First-principles data

Calculations on the (010) surface of Si2GeN4 [P21/m] (5.9 Å film) with revPBE yield an electron affinity of 4.13 eV.

Calculations on WPtPd [Imm2] (under -1.2% of biaxial strain in the (001) plane (on the ordered crystal's own axes)) with DFT (r2SCAN) yield a density of states within about 0.4 eV of the Fermi level of 0.498 states/eV per atom.

Calculations on a neutral sulfur-on-phosphorus antisite in Li2KPS4 [I-42m, #121] (32-atom supercell) with DFT (r2SCAN) yield a net spin moment of the cell of 0.998 μB and a largest spin moment on one atom of 0.123 μB.

With DFT-PBE, we obtain for boron replacing silicon (next to 1 Si and 3 Sn) in Si2GeSn [P3m1, #156] (sublattice concentration 1/18) a substitution energy of 0.47 eV.

Calculations on a neutral palladium-on-scandium antisite in half-Heusler PdScSb (24-atom host supercell, chemical potentials taken from the elemental phases) with PET-OMAD-S (machine-learned potential) yield a formation energy of 3.13 eV.

Calculations on a sheet of ZrTe2 [P-3m1] (3 layers) with optB88-vdW yield a density of states within about 0.2 eV of the Fermi level of 0.319 states/eV per atom.

With HSEsol, we obtain for SnSi3 (11-20) [P3m1, #156] (H-terminated 8.0 Å slab) an ionization potential of 5.10 eV.

With PBEsol+D3, we obtain for gallium replacing tin in LiNbO3-type SnZnO3 (sublattice concentration 1/8) a calculated widest gap near the Fermi level of 1.407 eV and a calculated gap between filled and empty levels of 0.000 eV. In experiments on undoped SnZnO3 (R3c), the band gap is 3.4 eV.

Calculations on AlLiNa2F6 [Fm-3m, #225] with PBE+D2 yield a mean electronic relative permittivity of 1.944, a long-wavelength refractive index (mean over directions) of 1.394 and a birefringence (extraordinary less ordinary index) of 0.000.

With GFN1-xTB (tight binding), we obtain for Ga4PAs2Sb [P-42m, #111] a shear modulus (Hill average) of 27.93 GPa, a Young's modulus (Hill average) of 72.47 GPa, an elastic constant C11 of 86.36 GPa, an elastic constant C12 of 45.67 GPa, an elastic constant C13 of 46.48 GPa and an elastic constant C33 of 86.76 GPa.

With HSE06@PBE, we obtain for a neutral vacancy on the germanium sublattice in GeSi2O6 [C2, #5] (36-atom supercell) a calculated widest gap near the Fermi level of 3.511 eV, a calculated gap between filled and empty levels of 1.035 eV, a net spin moment of the cell of 4 μB and a largest spin moment on one atom of 0.537 μB.

Calculations on B substituting for C in rhombohedral graphite (C) [R-3m] (3.12% B) with DFT (LDA) yield a calculated widest gap near the Fermi level of 0.209 eV and a calculated gap between filled and empty levels of 0.000 eV. As measured, undoped C (diamond, Fd-3m) has a band gap of 5.48 eV (298 K).

With DFT-PBE, we obtain for a neutral copper interstitial defect in Si3CGe2 [P3m1, #156] (36-atom host supercell, chemical potentials taken from the elemental phases) (remark: doubtful: a reported test of magnetic order or of stability may not show what is said of it) a formation energy of -0.67 eV.

Calculations on neutral interstitial oxygen in high-temperature tetragonal NbPO5 (28-atom host supercell, chemical potentials taken from the elemental phases) with DFT-PBE (remark: doubtful: it includes the strain energy of another functional's geometry) yield a formation energy of 1.95 eV.

Calculations on Bi4GaIn3 (001) [I-42m, #121] (film thickness 4.9 Å) with PET-OMat-S (machine-learned potential) yield a surface energy of 0.15 J/m².

Calculations on PdPtGe2 (010) [Pmn2_1, #31] (film thickness 11.4 Å) with DFT-PBE (remark: doubtful: it includes the strain energy of another functional's geometry) yield a surface energy of 1.26 J/m².

Calculations on a neutral vacancy on the antimony sublattice in a sheet of GeYSbTe4 (28-atom supercell) with rVV10 yield a height between the outermost atoms of 11.46 Å, a mean outward shift of the defect site's first shell of neighbours of 0.006 Å and a largest shift of a host atom of 0.168 Å.

With DFT-PBEsol, we obtain for a neutral vacancy on the oxygen sublattice in TaCaO3 [Pm-3m, #221] (40-atom host supercell, chemical potentials taken from the elemental phases) (remark: doubtful) a formation energy of 4.48 eV.

Calculations on a neutral O interstitial in CuCr2S4 [I41/amd] (28-atom cell, from the pure elements) with vdW-DF-C09 (remark: doubtful: it includes the strain energy of another functional's geometry) yield a formation energy of -0.29 eV.

With WC, we obtain for the (0001) surface of β-Si3N4 [P63/m] (4.4 Å film) an ionization potential of 5.89 eV.

With DFT-PBEsol, we obtain for pyrochlore Zr2Nd2O7 a formation energy of -3.54 eV per atom. When it is measured, the formation enthalpy is -4122 kJ/mol (298 K).

With DFT-PBEsol, we obtain for AlInNSb (11-20) [P3m1, #156] (film thickness 5.8 Å) a mean distance to the nearest neighbour of 2.099 Å, a distance between the film's outermost nuclei of 4.959 Å and a shortest distance between two atoms of 1.799 Å.

Calculations on Pb5S4Se (100) [I4/mmm, #139] (film thickness 8.3 Å) with hybrid DFT (HSE06) yield a calculated smallest direct gap of 1.747 eV.

With rSCAN, we obtain for nitrogen replacing oxygen (site 1 of 5) in Zn4MgO5 [Cm, #8] (sublattice concentration 1/15) a net spin moment of the cell of 1 μB and a largest spin moment on one atom of 0.372 μB.